Calculated properties

| crystal | symmetry | system | theory | remark | result |
|---|---|---|---|---|---|
| TaP | I4$_1$md, #109 | unsupported 0.57-nm-thick nanosheet with (001) faces, made, asymmetric slab of 4 atomic layers, ordered O adlayer (9 atoms/nm²) on the Ta-terminated top surface, 300 K, transport along the lower-conductivity in-plane <100> direction | RPBE on rescaled r2SCAN geometries | not checked against measurements | ballistic conductance normalised to width 2.91 G₀/nm; specific ballistic conductance G$_b$/A 0.393 ×10¹⁵ S/m²; per-area ballistic conductance ratio (G/A)/(G/A)_bulk 7.78; bulk-normalized conductivity (CRTA, same τ as bulk) 6.86 |
| NbAs | I4$_1$md, #109 | unsupported 0.69-nm-thick nanosheet with (100) faces, made, 4-atomic-layer slab, ordered O adsorption on the top side at a coverage of 2.4 × 10¹⁴ atoms/cm², conduction along [010] at 300 K | PBEsol on rescaled r2SCAN geometries | not checked against measurements; a slightly lower magnetic state may exist | G$_{ball}$/W (ΔE$_F$ = -0.2 eV) 3.67 G₀/nm; G$_{ball}$/W (ΔE$_F$ = -0.1 eV) 3.27 G₀/nm; G$_{ball}$/W (ΔE$_F$ = +0.1 eV) 1.92 G₀/nm; G$_{ball}$/W (ΔE$_F$ = +0.2 eV) 2.71 G₀/nm |
| HfSi$_2$ | Cmcm, #63 | unsupported 1.89-nm-thick nanosheet with (110) faces, made, 32 atomic planes thick, silicon outermost on each side, initially 0.38 Å from the silicon plane beneath, conduction along [001] at 300 K | PBEsol + non-self-consistent spin-orbit coupling on rescaled r2SCAN geometries | not checked against measurements | ballistic conductance normalised to width 5.86 G₀/nm; specific ballistic conductance G$_b$/A 0.241 ×10¹⁵ S/m²; per-area ballistic conductance ratio (G/A)/(G/A)_bulk 0.580; bulk-normalized conductivity (CRTA, same τ as bulk) 0.290 |
| WC | P-6m2, #187 | unsupported 3.03-nm-thick nanosheet with (10-10) faces, made, asymmetric slab of 24 atomic layers, C-terminated top surface, T = 300 K, transport along [1-210] | PBEsol on rescaled r2SCAN geometries | not checked against measurements; functionals differ widely on its moments | ballistic conductance normalised to width 18.1 G₀/nm; specific ballistic conductance G$_b$/A 0.464 ×10¹⁵ S/m²; per-area ballistic conductance ratio (G/A)/(G/A)_bulk 1.53; bulk-normalized conductivity (CRTA, same τ as bulk) 1.53 |
| Co | P6$_3$/mmc, #194 | unsupported 1.19-nm-thick nanosheet with (0001) faces, made, 6-atomic-layer slab, ordered Cl adsorption on the top side at a coverage of 9.6 × 10¹⁴ atoms/cm², conduction along [11-20] at 300 K | r2SCAN on rescaled PBEsol geometries | not checked against measurements; the adsorbed atoms are so close that they probably repel and overlap | G$_{ball}$/W (ΔE$_F$ = -0.2 eV) 12.9 G₀/nm; G$_{ball}$/W (ΔE$_F$ = -0.1 eV) 12.8 G₀/nm; G$_{ball}$/W (ΔE$_F$ = +0.1 eV) 14.3 G₀/nm; G$_{ball}$/W (ΔE$_F$ = +0.2 eV) 14.4 G₀/nm |
| Re | P63/mmc | free-standing 0.89 nm thick (0001) film, 4 atomic layers, 300 K, current along [1-100] | PBEsol on rescaled r2SCAN geometries | not checked against measurements | G$_{ball}$/W (ΔE$_F$ = -0.2 eV) 16.9 G₀/nm; G$_{ball}$/W (ΔE$_F$ = -0.1 eV) 16.0 G₀/nm; G$_{ball}$/W (ΔE$_F$ = +0.1 eV) 12.6 G₀/nm; G$_{ball}$/W (ΔE$_F$ = +0.2 eV) 12.5 G₀/nm |
| AlMo$_3$ | Pm-3n, #223 | unsupported 1.18-nm-thick nanosheet with (100) faces, made, 9 atomic planes ending in Al/Mo at each surface, along whichever <100> direction in the film plane conducts better, 300 K | RPBE on rescaled r2SCAN geometries | not checked against measurements | G$_{ball}$/W (ΔE$_F$ = -0.2 eV) 10.5 G₀/nm; G$_{ball}$/W (ΔE$_F$ = -0.1 eV) 11.9 G₀/nm; G$_{ball}$/W (ΔE$_F$ = +0.1 eV) 12.1 G₀/nm; G$_{ball}$/W (ΔE$_F$ = +0.2 eV) 11.8 G₀/nm |
| TaSi$_2$ | P6$_2$22, #180 | unsupported 1.31-nm-thick nanosheet with (0001) faces, made, 6-atomic-layer film with current flowing along [11-20] at 300 K | r2SCAN | not checked against measurements | G$_{ball}$/W (ΔE$_F$ = -0.2 eV) 10.2 G₀/nm; G$_{ball}$/W (ΔE$_F$ = -0.1 eV) 9.62 G₀/nm; G$_{ball}$/W (ΔE$_F$ = +0.1 eV) 9.35 G₀/nm; G$_{ball}$/W (ΔE$_F$ = +0.2 eV) 8.91 G₀/nm |